Relaxed structures from a DFT study of Ar at the coincidence interface of Mo(001) with TiN(001)

They can include metastable forms and reference structures, such as a clean host or a free molecule. Learned potentials proposed many of the starting structures, and made any amorphous part.

A periodic cell (1 Ar and 127 Mo atoms), relaxed in r2SCAN:
128
Lattice="12.6031 0 0 0 12.6031 0 0 0 12.6031" pbc="T T T"
Mo 3.201 0 0.001
Mo 6.301 0 -0.001
Mo 3.151 3.153 0
Mo 6.3 3.155 0
Mo 9.449 3.154 -0.001
Mo 12.601 3.201 0.001
Mo 0 6.302 0
Mo 3.155 6.301 0
Mo 6.301 6.302 0
Mo 9.448 6.303 -0.001
Mo 0.001 9.402 -0.001
Mo 3.154 9.45 0
Mo 6.303 9.449 -0.001
Mo 9.452 9.451 -0.001
Mo 1.6 1.604 1.601
Mo 4.737 1.578 1.577
Mo 7.863 1.579 1.578
Mo 11 1.607 1.602
Mo 1.577 4.74 1.576
Mo 4.725 4.726 1.575
Mo 7.875 4.727 1.573
Mo 11.025 4.74 1.577
Mo 1.577 7.865 1.577
Mo 4.726 7.878 1.574
Mo 7.877 7.878 1.573
Mo 11.024 7.866 1.578
Mo 1.604 11 1.6
Mo 4.739 11.027 1.577
Mo 7.865 11.026 1.578
Mo 11.001 11.002 1.601
Mo 3.14 3.142 3.14
Mo 9.46 3.143 3.141
Mo 3.141 9.462 3.14
Mo 9.462 9.463 3.14
Mo -0.001 0.002 3.2
Mo 3.151 0 3.153
Mo 6.3 0.001 3.154
Mo 9.449 0.001 3.151
Mo -0.001 3.154 3.152
Mo 6.3 3.154 3.153
Mo -0.001 6.303 3.155
Mo 3.152 6.303 3.153
Mo 6.3 6.303 3.156
Mo 9.45 6.302 3.152
Mo 0 9.452 3.151
Mo 6.301 9.451 3.152
Mo 1.577 1.578 4.738
Mo 4.724 1.575 4.725
Mo 7.877 1.575 4.726
Mo 11.025 1.579 4.738
Mo 1.573 4.727 4.726
Mo 4.727 4.729 4.728
Mo 7.874 4.729 4.727
Mo 11.028 4.727 4.725
Mo 1.574 7.878 4.726
Mo 4.728 7.876 4.727
Mo 7.875 7.876 4.727
Mo 11.028 7.879 4.725
Mo 1.578 11.026 4.738
Mo 4.725 11.03 4.725
Mo 7.878 11.031 4.725
Mo 11.025 11.027 4.738
Mo 0 0 6.301
Mo 3.153 0 6.302
Mo 6.301 0.001 6.301
Mo 9.449 0.001 6.3
Mo -0.001 3.155 6.302
Mo 3.152 3.153 6.301
Mo 6.301 3.156 6.301
Mo 9.449 3.154 6.301
Mo 0 6.302 6.301
Mo 3.156 6.302 6.301
Mo 6.301 6.302 6.301
Mo 9.447 6.302 6.301
Mo 0 9.449 6.301
Mo 6.302 9.448 6.301
Mo 3.153 9.45 6.301
Mo 9.45 9.451 6.301
Mo 1.577 1.578 7.865
Mo 4.725 1.573 7.877
Mo 7.877 1.575 7.878
Mo 11.024 1.578 7.864
Mo 1.574 4.726 7.878
Mo 4.727 4.728 7.875
Mo 7.875 4.728 7.875
Mo 11.028 4.726 7.876
Mo 1.574 7.877 7.878
Mo 4.729 7.875 7.875
Mo 7.876 7.875 7.875
Mo 11.029 7.877 7.876
Mo 1.577 11.025 7.864
Mo 4.726 11.03 7.877
Mo 7.878 11.029 7.878
Mo 11.025 11.026 7.865
Mo 0 0 9.402
Mo 6.302 0 9.448
Mo 9.451 0.001 9.45
Mo 6.301 3.153 9.45
Mo 0 6.301 9.448
Mo 3.153 6.302 9.45
Mo 6.302 6.302 9.447
Mo 9.45 6.301 9.45
Mo 6.302 9.45 9.449
Mo 3.153 0 9.451
Mo 3.141 3.141 9.462
Mo 9.462 3.142 9.462
Mo -0.001 3.153 9.451
Mo 0 9.45 9.45
Mo 3.143 9.461 9.461
Mo 9.463 9.462 9.462
Mo 1.601 1.602 11.001
Mo 4.737 1.578 11.024
Mo 7.864 1.578 11.026
Mo 10.998 1.605 11.002
Mo 1.578 4.738 11.024
Mo 4.726 4.726 11.029
Mo 7.877 4.726 11.028
Mo 11.025 4.74 11.026
Mo 1.577 7.864 11.026
Mo 4.727 7.877 11.029
Mo 7.877 7.878 11.028
Mo 11.026 7.865 11.026
Mo 1.603 10.997 11
Mo 4.739 11.026 11.024
Mo 7.865 11.026 11.025
Mo 11.003 11 11.001
Mo 9.403 0.002 12.602
Ar 0.003 12.602 12.602

A periodic cell (1 Ar and 128 Mo atoms), relaxed in r2SCAN:
129
Lattice="12.6031 0 0 0 12.6031 0 0 0 12.6031" pbc="T T T"
Mo 3.175 3.165 0.014
Mo 6.31 3.152 0.002
Mo 9.434 3.153 0.001
Mo 12.57 3.162 0.015
Mo 3.153 6.295 -0.001
Mo 6.303 6.295 -0.001
Mo 9.443 6.294 -0.001
Mo 12.593 6.295 0.002
Mo 3.176 9.425 0.015
Mo 6.31 9.437 0
Mo 9.434 9.437 0.002
Mo 12.57 9.428 0.017
Mo 6.367 12.596 0.007
Mo 9.378 12.596 0.008
Mo 3.529 12.6 0.207
Mo 12.2 12.598 0.231
Mo 1.571 1.606 1.631
Mo 4.785 1.608 1.629
Mo 7.872 1.581 1.591
Mo 10.957 1.616 1.638
Mo 1.572 4.728 1.559
Mo 4.727 4.724 1.574
Mo 7.872 4.726 1.57
Mo 11.019 4.726 1.574
Mo 1.572 7.863 1.559
Mo 4.726 7.867 1.575
Mo 7.872 7.864 1.571
Mo 11.02 7.866 1.574
Mo 1.57 10.985 1.632
Mo 4.783 10.982 1.629
Mo 7.871 11.008 1.59
Mo 10.957 10.976 1.636
Mo 3.147 6.295 3.142
Mo 12.598 6.295 3.143
Mo 3.144 3.153 3.155
Mo 6.304 3.164 3.17
Mo 9.44 3.165 3.172
Mo 12.601 3.155 3.157
Mo 6.297 6.295 3.151
Mo 9.448 6.295 3.15
Mo 3.145 9.437 3.154
Mo 6.304 9.427 3.169
Mo 9.439 9.425 3.172
Mo 12.602 9.437 3.156
Mo 3.15 12.596 3.188
Mo 6.316 12.596 3.178
Mo 9.428 12.596 3.181
Mo 12.593 12.597 3.194
Mo 1.573 1.569 4.723
Mo 4.729 1.574 4.733
Mo 7.872 1.57 4.739
Mo 11.018 1.575 4.736
Mo 1.573 4.723 4.711
Mo 4.724 4.724 4.715
Mo 7.873 4.72 4.722
Mo 11.022 4.723 4.717
Mo 1.572 7.867 4.711
Mo 4.724 7.866 4.715
Mo 7.873 7.87 4.721
Mo 11.022 7.865 4.715
Mo 1.572 11.021 4.724
Mo 4.728 11.016 4.733
Mo 7.872 11.02 4.739
Mo 11.017 11.015 4.736
Mo 6.302 3.147 6.306
Mo 9.445 3.147 6.307
Mo 3.153 3.151 6.287
Mo 12.594 3.151 6.287
Mo 3.147 6.294 6.282
Mo 6.297 6.295 6.3
Mo 9.449 6.295 6.299
Mo 12.599 6.295 6.283
Mo 3.153 9.439 6.285
Mo 6.302 9.443 6.304
Mo 9.444 9.443 6.307
Mo 12.594 9.439 6.286
Mo 3.148 12.596 6.296
Mo 6.302 12.596 6.31
Mo 9.446 12.597 6.311
Mo 12.598 12.597 6.298
Mo 1.574 1.572 7.831
Mo 1.572 4.737 7.843
Mo 1.571 7.85 7.841
Mo 4.743 7.862 7.85
Mo 1.573 11.017 7.829
Mo 4.731 1.565 7.864
Mo 7.875 1.569 7.877
Mo 11.017 1.566 7.866
Mo 4.743 4.727 7.85
Mo 7.875 4.719 7.871
Mo 11.006 4.726 7.853
Mo 7.875 7.87 7.87
Mo 11.004 7.862 7.851
Mo 4.733 11.022 7.863
Mo 7.875 11.02 7.878
Mo 11.017 11.024 7.865
Mo 6.304 3.148 9.448
Mo 9.444 3.148 9.447
Mo 3.19 3.206 9.39
Mo 12.559 3.207 9.391
Mo 3.16 6.294 9.43
Mo 12.587 6.294 9.432
Mo 3.193 9.381 9.386
Mo 6.304 9.44 9.446
Mo 9.445 9.44 9.448
Mo 12.556 9.379 9.388
Mo 3.184 12.596 9.39
Mo 12.562 12.598 9.389
Mo 6.305 6.295 9.451
Mo 9.444 6.294 9.451
Mo 6.306 12.596 9.46
Mo 9.441 12.596 9.462
Mo 1.578 1.949 10.806
Mo 1.576 10.63 10.793
Mo 4.743 1.596 11.004
Mo 7.874 1.575 11.019
Mo 11.007 1.597 11.008
Mo 4.731 4.733 11.018
Mo 7.874 4.724 11.022
Mo 11.017 4.732 11.021
Mo 1.573 4.787 11.014
Mo 1.571 7.802 11.014
Mo 4.731 7.855 11.02
Mo 7.873 7.865 11.022
Mo 11.016 7.856 11.021
Mo 4.742 10.992 11.005
Mo 7.873 11.014 11.019
Mo 11.007 10.991 11.006
Ar 1.554 12.587 11.819

A periodic cell (1 Ar, 73 Mo, 36 N and 36 Ti atoms), relaxed in r2SCAN with the first 26 atoms held:
146
Lattice="6.3013 6.3013 0 -6.3013 6.3013 0 -0.3913 -0.3913 23.6406" pbc="T T T"
Ti 0.128 2.231 19.224
N -2.032 6.373 19.151
Ti 2.118 4.221 19.257
N -4.114 4.291 19.339
Ti 0.077 6.375 19.267
Ti -2.03 8.482 19.267
Ti 2.101 8.51 19.252
Ti 0.106 10.506 19.252
Ti -2.035 4.213 19.351
N 0.045 4.298 19.352
N 4.235 4.281 19.358
N 2.178 6.338 19.358
Ti -4.191 6.37 19.351
Ti 4.269 6.372 19.354
N 0.043 8.448 19.354
N -4.107 8.45 19.352
N 0.029 0.049 19.465
N -2.054 2.132 19.465
Mo -3.588 4.816 21.495
Mo -0.289 4.812 21.5
Mo 2.977 5.08 21.509
Mo -3.592 8.115 21.5
Mo -0.277 8.128 21.508
Mo -0.518 1.585 21.584
Mo 3.044 7.966 21.555
Mo -0.438 11.449 21.555
Mo 0.078 2.181 0.973
Mo -3.078 5.326 0.962
Mo 0.062 5.329 0.951
Mo 3.203 5.305 0.963
Mo -3.074 8.467 0.952
Mo 0.057 8.461 0.961
Mo 3.199 8.479 0.969
Mo 0.075 11.604 0.968
Mo 1.645 3.748 2.489
Mo -1.507 3.757 2.497
Mo -4.648 6.897 2.497
Mo -1.505 6.898 2.474
Mo 1.635 6.895 2.493
Mo 4.791 6.894 2.54
Mo -1.51 10.039 2.493
Mo 1.643 10.047 2.499
Mo 0.077 2.181 4.085
Mo -3.075 5.329 4.109
Mo 0.071 5.337 4.087
Mo 3.219 5.321 4.109
Mo -3.069 8.475 4.089
Mo 0.07 8.475 4.115
Mo 3.215 8.477 4.082
Mo 0.072 11.619 4.081
Mo -1.507 3.765 5.623
Mo 1.662 3.764 5.626
Mo -4.64 6.897 5.622
Mo -1.49 6.914 5.646
Mo 1.645 6.912 5.644
Mo 4.793 6.896 5.625
Mo -1.492 10.049 5.644
Mo 1.647 10.051 5.642
Mo 0.083 2.186 7.147
Mo 3.229 5.331 7.249
Mo 0.079 5.367 7.237
Mo -3.037 8.484 7.237
Mo 3.206 8.485 7.186
Mo 0.081 11.611 7.186
Mo -3.07 5.334 7.259
Mo 0.078 8.481 7.277
Mo -1.385 3.687 8.674
Mo 1.555 3.657 8.701
Mo -4.719 7.018 8.672
Mo 4.885 6.987 8.653
Mo 1.727 10.132 8.744
Mo -1.562 6.841 8.82
Mo 1.716 6.817 8.778
Mo -1.583 10.117 8.781
Mo 3.223 8.444 10.207
Mo 0.038 11.627 10.21
Mo 0.055 5.541 10.469
Mo -2.868 8.457 10.46
Mo 0.135 2.237 10.558
Ar 0.263 8.656 10.783
Mo -2.194 4.401 11.005
Mo 2.274 4.378 11.021
Mo -4.006 6.211 11.005
Mo 4.082 6.187 11.03
N 0.056 6.357 12.801
N -2.046 8.46 12.802
Ti 0.046 0.054 12.928
N 0.037 2.14 12.884
Ti -2.051 2.151 12.928
Ti 2.109 2.15 12.962
Ti -4.22 4.183 13.032
Ti 0.046 4.21 12.96
N 2.146 4.25 13.039
N -2.053 4.251 13.018
N -4.155 6.351 13.019
Ti -1.981 6.424 12.973
Ti 2.087 6.43 13.01
N 4.247 6.351 13.033
N 2.12 8.456 13.019
Ti -1.974 10.491 13.008
N 0.051 10.525 13.017
Ti 0.047 8.452 13.17
Ti -2.047 4.249 15.04
Ti -4.156 6.358 15.04
N -2.051 6.354 15.042
N 0.051 0.057 15.082
N -2.046 2.153 15.08
Ti 0.047 2.15 15.118
N 2.148 2.151 15.067
N -4.146 4.259 15.094
N 0.049 4.251 15.068
Ti 2.15 4.252 15.064
N 4.25 4.257 15.085
Ti 0.052 6.335 15.073
N 2.153 6.354 15.085
Ti 4.256 6.359 15.059
Ti -2.069 8.457 15.072
N 0.053 8.457 15.138
Ti 2.176 8.454 15.14
Ti 0.049 10.581 15.14
N 0.055 2.159 17.186
N -2.045 4.246 17.209
Ti -4.117 4.288 17.211
Ti 0.033 4.273 17.203
N 2.154 4.257 17.187
Ti 4.25 4.292 17.225
Ti -2.058 6.347 17.197
N -4.16 6.36 17.21
N 0.062 6.353 17.195
Ti 2.189 6.354 17.225
N 4.262 6.365 17.229
Ti -4.132 8.438 17.201
Ti 0.036 8.441 17.167
N -2.051 8.467 17.195
N 2.163 8.459 17.218
N 0.054 10.568 17.218
Ti 0.035 0.065 17.264
Ti -2.039 2.139 17.265
Mo -1.908 6.497 22.927
Mo 1.246 3.349 22.976
Mo -1.906 3.372 23.011
Mo -5.033 6.499 23.012
Mo 1.223 6.502 22.973
Mo -1.903 9.629 22.973
Mo 1.235 9.638 22.983
Mo 4.386 6.491 23.159

A periodic cell (1 Ar, 73 Mo, 36 N and 36 Ti atoms), relaxed in r2SCAN with the first 26 atoms held:
146
Lattice="6.3013 6.3013 0 -6.3013 6.3013 0 -0.3913 -0.3913 23.6406" pbc="T T T"
Ti 0.128 2.231 19.224
N -2.032 6.373 19.151
Ti 2.118 4.221 19.257
N -4.114 4.291 19.339
Ti 0.077 6.375 19.267
Ti -2.03 8.482 19.267
Ti 2.101 8.51 19.252
Ti 0.106 10.506 19.252
Ti -2.035 4.213 19.351
N 0.045 4.298 19.352
N 4.235 4.281 19.358
N 2.178 6.338 19.358
Ti -4.191 6.37 19.351
Ti 4.269 6.372 19.354
N 0.043 8.448 19.354
N -4.107 8.45 19.352
N 0.029 0.049 19.465
N -2.054 2.132 19.465
Mo -3.588 4.816 21.495
Mo -0.289 4.812 21.5
Mo 2.977 5.08 21.509
Mo -3.592 8.115 21.5
Mo -0.277 8.128 21.508
Mo -0.518 1.585 21.584
Mo 3.044 7.966 21.555
Mo -0.438 11.449 21.555
Mo 0.068 2.172 0.976
Mo -3.087 5.319 0.967
Mo 0.055 5.324 0.96
Mo 3.194 5.298 0.968
Mo -3.08 8.46 0.961
Mo 0.048 8.453 0.962
Mo 3.19 8.469 0.982
Mo 0.065 11.595 0.981
Mo -1.521 3.745 2.506
Mo 1.635 3.739 2.496
Mo -4.662 6.884 2.506
Mo -1.517 6.888 2.491
Mo 1.623 6.886 2.509
Mo -1.519 10.028 2.509
Mo 1.63 10.035 2.518
Mo 4.778 6.883 2.553
Mo 0.057 2.162 4.084
Mo -3.094 5.312 4.118
Mo 0.056 5.32 4.105
Mo 3.206 5.309 4.118
Mo -3.086 8.462 4.106
Mo 0.055 8.461 4.116
Mo 3.198 8.463 4.114
Mo 0.057 11.604 4.114
Mo -1.531 3.748 5.628
Mo 1.645 3.749 5.622
Mo -4.658 6.874 5.626
Mo 4.768 6.873 5.643
Mo -1.52 6.886 5.675
Mo 1.634 6.885 5.676
Mo -1.519 10.039 5.677
Mo 1.631 10.037 5.68
Mo 0.059 2.163 7.092
Mo 0.056 8.46 7.233
Mo -3.093 5.312 7.279
Mo 0.058 5.339 7.256
Mo 3.208 5.31 7.276
Mo -3.064 8.463 7.256
Mo 3.181 8.462 7.258
Mo 0.057 11.587 7.258
Mo -1.409 3.633 8.677
Mo 1.532 3.634 8.672
Mo -4.77 6.992 8.674
Mo 4.89 6.992 8.681
Mo -1.589 6.815 8.841
Mo 1.705 6.814 8.835
Mo -1.589 10.109 8.836
Mo 1.706 10.109 8.836
Mo 0.061 8.464 10.047
Ar 0.052 2.161 10.352
Mo 0.065 5.792 10.66
Mo -2.618 8.469 10.657
Mo 2.727 8.459 10.659
Mo 0.055 11.135 10.659
Mo -2.225 4.436 10.979
Mo 2.332 4.438 10.984
Mo -3.972 6.182 10.98
Mo 4.083 6.183 10.989
Ti 0.06 8.464 12.651
N 0.058 6.347 12.857
N -2.058 8.463 12.855
N 2.173 8.46 12.873
N 0.055 10.578 12.873
Ti 0.057 0.116 13.019
Ti -1.988 2.16 13.02
N 0.052 2.157 13.035
Ti 2.1 2.162 13.02
Ti -4.207 4.198 13.025
Ti 0.058 4.205 13.019
N -2.047 4.265 12.998
N 2.162 4.266 13.009
N -4.141 6.359 12.999
Ti -1.98 6.424 13.011
Ti 2.098 6.424 13.027
N 4.254 6.358 13.012
Ti -1.981 10.503 13.026
Ti -2.037 4.253 15.05
N -2.047 6.359 15.048
N 0.059 8.464 15.033
N -2.056 2.161 15.1
N -4.139 4.266 15.078
N 0.055 4.275 15.086
Ti 2.149 4.253 15.069
N 4.257 4.267 15.079
N -6.244 6.35 15.1
Ti -4.153 6.367 15.051
Ti 0.06 6.389 15.055
N 2.163 6.361 15.078
Ti 4.268 6.37 15.071
N -4.13 8.461 15.086
Ti -2.016 8.466 15.054
Ti 2.13 8.465 15.082
Ti 0.058 10.536 15.081
Ti 0.058 2.162 15.165
Ti 0.041 0.054 17.247
Ti -2.05 2.144 17.247
N 0.056 2.16 17.218
Ti -4.125 4.28 17.184
N -2.045 4.25 17.214
Ti 0.038 4.286 17.198
N 2.159 4.263 17.191
Ti 4.259 4.289 17.202
N -4.155 6.36 17.215
Ti -2.052 6.353 17.187
N 0.065 6.366 17.185
Ti 2.184 6.363 17.201
N 4.261 6.366 17.233
Ti -4.12 8.443 17.197
N -2.04 8.47 17.184
Ti 0.045 8.45 17.207
N 2.158 8.463 17.188
N 0.059 10.563 17.188
Mo -1.913 6.493 22.938
Mo 1.241 3.345 22.979
Mo -1.91 3.368 23.017
Mo -5.038 6.496 23.016
Mo 1.222 6.498 22.979
Mo -1.907 9.628 22.979
Mo 1.232 9.637 22.991
Mo 4.384 6.488 23.166

A periodic cell (1 Ar, 73 Mo, 36 N and 36 Ti atoms), relaxed in r2SCAN with the first 26 atoms held:
146
Lattice="6.3013 6.3013 0 -6.3013 6.3013 0 -0.3913 -0.3913 23.6406" pbc="T T T"
Ti 0.128 2.231 19.224
N -2.032 6.373 19.151
Ti 2.118 4.221 19.257
N -4.114 4.291 19.339
Ti 0.077 6.375 19.267
Ti -2.03 8.482 19.267
Ti 2.101 8.51 19.252
Ti 0.106 10.506 19.252
Ti -2.035 4.213 19.351
N 0.045 4.298 19.352
N 4.235 4.281 19.358
N 2.178 6.338 19.358
Ti -4.191 6.37 19.351
Ti 4.269 6.372 19.354
N 0.043 8.448 19.354
N -4.107 8.45 19.352
N 0.029 0.049 19.465
N -2.054 2.132 19.465
Mo -3.588 4.816 21.495
Mo -0.289 4.812 21.5
Mo 2.977 5.08 21.509
Mo -3.592 8.115 21.5
Mo -0.277 8.128 21.508
Mo -0.518 1.585 21.584
Mo 3.044 7.966 21.555
Mo -0.438 11.449 21.555
Mo 0.082 2.183 0.975
Mo -3.075 5.33 0.958
Mo 0.067 5.333 0.954
Mo 3.204 5.308 0.962
Mo -3.07 8.471 0.955
Mo 0.059 8.463 0.958
Mo 3.203 8.48 0.979
Mo 0.076 11.608 0.978
Mo -1.502 3.758 2.502
Mo 1.649 3.754 2.495
Mo -4.644 6.901 2.498
Mo -1.498 6.903 2.478
Mo 1.644 6.9 2.503
Mo -1.504 10.046 2.497
Mo 1.646 10.05 2.5
Mo 4.798 6.9 2.552
Mo 0.077 2.184 4.094
Mo -3.07 5.33 4.094
Mo 0.078 5.339 4.096
Mo 3.225 5.333 4.098
Mo -3.066 8.485 4.096
Mo 0.08 8.48 4.108
Mo 3.22 8.481 4.112
Mo 0.077 11.626 4.107
Mo -1.506 3.769 5.628
Mo 1.662 3.772 5.637
Mo -4.64 6.909 5.625
Mo -1.494 6.914 5.636
Mo -1.481 10.071 5.648
Mo 1.657 10.067 5.627
Mo 1.664 6.905 5.667
Mo 4.806 6.898 5.657
Mo 0.075 2.203 7.175
Mo -3.053 5.338 7.219
Mo 3.235 5.342 7.228
Mo 0.08 5.379 7.243
Mo -3.035 8.496 7.222
Mo 0.1 8.486 7.23
Mo 0.1 11.632 7.243
Mo 3.211 8.478 7.254
Mo -4.628 7.151 8.613
Mo -1.423 3.711 8.708
Mo 1.506 3.652 8.748
Mo 1.719 10.069 8.689
Mo -1.535 6.874 8.786
Mo 4.979 7.023 8.759
Mo -1.603 10.12 8.778
Mo 1.803 6.754 8.87
Mo 0.262 8.402 10.066
Mo -0.12 2.4 10.55
Mo 2.922 8.501 10.542
Ar -4.416 5.82 10.613
Mo -0.02 5.812 10.719
Mo -2.468 8.63 10.691
Mo -0.254 10.773 10.834
Mo -2.11 4.418 11.014
Mo 2.311 4.376 10.996
Mo 4.166 6.202 11.004
Ti 0.03 8.436 12.758
N 0.056 2.135 12.869
N 0.035 6.331 12.871
N -2.075 8.439 12.874
N 2.179 8.462 12.879
Ti 2.109 2.11 13.009
Ti -2.001 2.161 12.963
Ti 0.052 4.191 12.981
N -2.06 4.263 13.044
N 2.14 4.258 13.031
Ti -2.076 6.401 13.03
Ti 2.107 6.434 12.982
N 4.244 6.365 13.044
Ti -2.026 10.504 13.01
N 0.049 10.558 12.954
Ti 0.076 0.091 13.062
Ti -4.186 4.213 13.072
N -4.168 6.351 13.092
Ti 0.055 6.366 15.042
N 0.054 8.45 15.026
N 0.042 0.047 15.107
N -2.054 2.156 15.092
Ti 0.05 2.161 15.104
N 2.155 2.157 15.082
N -4.15 4.248 15.097
Ti -2.052 4.253 15.065
N 0.049 4.262 15.081
Ti 2.148 4.26 15.068
N 4.252 4.256 15.095
Ti -4.143 6.353 15.126
N -2.046 6.352 15.062
N 2.148 6.358 15.068
Ti 4.241 6.361 15.075
Ti 2.146 8.449 15.092
Ti -2.041 8.459 15.052
Ti 0.04 10.53 15.079
Ti 0.03 0.054 17.245
N 0.052 2.158 17.192
N -2.045 4.244 17.216
Ti -4.126 4.272 17.197
Ti 0.037 4.277 17.205
N 2.154 4.259 17.187
Ti 4.252 4.29 17.229
N -4.161 6.36 17.244
Ti -2.051 6.351 17.194
N 0.063 6.361 17.182
Ti 2.183 6.358 17.211
N 4.258 6.365 17.231
Ti -4.129 8.443 17.197
Ti 0.044 8.445 17.202
N -2.043 8.468 17.187
N 2.156 8.457 17.193
N 0.053 10.556 17.191
Ti -2.048 2.137 17.263
Mo -1.908 6.499 22.929
Mo -1.904 3.374 23.014
Mo 1.25 3.352 22.978
Mo -5.033 6.503 23.014
Mo 1.228 6.504 22.978
Mo -1.9 9.633 22.977
Mo 1.239 9.643 22.982
Mo 4.388 6.493 23.165

A periodic cell (1 Ar, 74 Mo, 36 N and 36 Ti atoms), relaxed in r2SCAN with the first 26 atoms held:
147
Lattice="6.3013 6.3013 0 -6.3013 6.3013 0 -0.3913 -0.3913 23.6406" pbc="T T T"
Ti 0.128 2.231 19.224
N -2.032 6.373 19.151
Ti 2.118 4.221 19.257
N -4.114 4.291 19.339
Ti 0.077 6.375 19.267
Ti -2.03 8.482 19.267
Ti 2.101 8.51 19.252
Ti 0.106 10.506 19.252
Ti -2.035 4.213 19.351
N 0.045 4.298 19.352
N 4.235 4.281 19.358
N 2.178 6.338 19.358
Ti -4.191 6.37 19.351
Ti 4.269 6.372 19.354
N 0.043 8.448 19.354
N -4.107 8.45 19.352
N 0.029 0.049 19.465
N -2.054 2.132 19.465
Mo -3.588 4.816 21.495
Mo -0.289 4.812 21.5
Mo 2.977 5.08 21.509
Mo -3.592 8.115 21.5
Mo -0.277 8.128 21.508
Mo -0.518 1.585 21.584
Mo 3.044 7.966 21.555
Mo -0.438 11.449 21.555
Mo 0.057 2.161 0.948
Mo -3.101 5.306 0.934
Mo 0.041 5.313 0.923
Mo 3.181 5.284 0.931
Mo -3.091 8.445 0.932
Mo 0.033 8.44 0.936
Mo 3.173 8.458 0.943
Mo 0.051 11.579 0.951
Mo -1.538 6.869 2.447
Mo -1.538 3.727 2.457
Mo 1.619 3.718 2.453
Mo -4.68 6.864 2.466
Mo 1.604 6.868 2.462
Mo 4.763 6.861 2.509
Mo -1.539 10.008 2.467
Mo 1.61 10.016 2.471
Mo 0.037 2.133 4.036
Mo -3.123 5.29 4.049
Mo 0.03 5.295 4.032
Mo 3.184 5.28 4.043
Mo 3.172 8.44 4.033
Mo -3.112 8.439 4.057
Mo 0.019 8.438 4.077
Mo 0.031 11.574 4.06
Mo -1.549 3.703 5.543
Mo 1.611 3.706 5.557
Mo -4.688 6.846 5.577
Mo 4.755 6.845 5.582
Mo -1.555 6.857 5.605
Mo 1.607 6.853 5.586
Mo -1.554 10.007 5.621
Mo 1.596 10.003 5.594
Mo 0.055 2.116 7.083
Mo 0.016 5.308 7.12
Mo 3.147 5.293 7.127
Mo 3.144 8.43 7.105
Mo -3.156 5.245 7.152
Mo -3.109 8.418 7.206
Mo 0.011 8.439 7.228
Mo 0.029 11.546 7.194
Mo -1.419 3.645 8.552
Mo 1.533 3.616 8.618
Mo 4.903 6.88 8.61
Mo -1.721 6.653 8.745
Mo 1.678 6.786 8.651
Mo -4.831 6.927 8.68
Mo 1.708 10.085 8.767
Mo -1.725 10.244 8.809
Mo -0.429 8.447 9.866
Mo 3.558 8.472 10.046
Mo -0.022 5.281 10.153
Mo -3.008 8.456 10.299
Mo 0.111 2.088 10.615
Mo 0.072 11.199 10.629
Mo 2.294 4.392 11.005
Mo 4.229 6.118 11.045
Mo -4.06 6.199 11.021
Ar 1.473 7.629 11.008
Mo -2.2 4.422 11.055
Ti -2.04 2.157 12.924
N 0.066 2.175 12.899
Ti 0.07 4.276 12.928
N 0.084 10.571 12.868
Ti 0.067 0.106 12.993
Ti 2.165 2.17 12.966
N -2.036 4.267 13.047
N 2.165 4.266 13.036
N -4.133 6.371 13.04
Ti -1.945 6.45 12.972
N 0.085 6.399 13.047
N -2.026 8.466 12.967
Ti -1.98 10.483 13.01
Ti -4.176 4.193 13.056
Ti 2.13 6.406 13.128
N 4.272 6.364 13.055
Ti 0.046 8.483 13.131
N 2.178 8.485 13.196
N -2.021 2.168 15.106
Ti 0.06 2.173 15.118
N 2.162 2.166 15.081
N -4.132 4.279 15.112
Ti -2.025 4.259 15.061
N 0.065 4.264 15.075
Ti 2.161 4.252 15.08
N 4.266 4.27 15.096
Ti 0.054 6.35 15.136
N -6.231 6.369 15.1
Ti -4.131 6.378 15.057
N -2.035 6.37 15.058
N 2.169 6.361 15.142
Ti 4.277 6.374 15.09
Ti -2.053 8.474 15.118
N 0.065 8.474 15.121
Ti 0.063 10.588 15.108
Ti 2.2 8.481 15.196
N 0.063 2.164 17.189
Ti -4.117 4.297 17.22
N -2.038 4.253 17.22
Ti 0.041 4.276 17.223
N 2.161 4.262 17.196
Ti 4.261 4.3 17.232
N -4.153 6.367 17.218
Ti -2.055 6.351 17.213
N 0.068 6.361 17.225
Ti 2.2 6.358 17.24
N 4.273 6.373 17.242
Ti -4.126 8.445 17.214
N -2.045 8.473 17.213
Ti 0.039 8.457 17.19
N 2.17 8.467 17.247
N 0.062 10.575 17.207
Ti 0.043 0.069 17.257
Ti -2.027 2.146 17.282
Mo -1.916 6.486 22.913
Mo 1.234 3.336 22.959
Mo -1.915 3.364 22.996
Mo -5.039 6.49 22.997
Mo 1.213 6.49 22.956
Mo -1.913 9.618 22.96
Mo 1.223 9.63 22.968
Mo 4.374 6.48 23.146
